First-principles data

Q: What does BEEF-vdW give for BaFeCoP2 in F222 (remark: doubtful: it includes the strain energy of another functional's geometry)?
A: The total-energy difference E − E(ordered I-4m2) is 0.075 meV/atom.